First-principles data

| compound | case | functional | Wiberg bond order from Mo to the ligand's phenolic O | Mo–ligand Wiberg bond order (carboxyl O donor) | min. Wiberg BO for Mo–O(oxo) | Mo–O(oxo) Wiberg bond order (max.) | Mo–OH Wiberg bond index | Wiberg index of the molybdenum–water bond |
|---|---|---|---|---|---|---|---|---|
| [MoO2(C7H4O3)(OH)(H2O)]⁻ in aqueous solution | distorted octahedral, singlet, ligand bound by 1 carboxyl O and 1 phenolic O; ligand, in any protonation state: salicylate | ωB97M-V/SMD//B3LYP-D4 with no outer waters | 0.47 | 0.48 | 1.67 | 1.70 | 0.74 | 0.12 |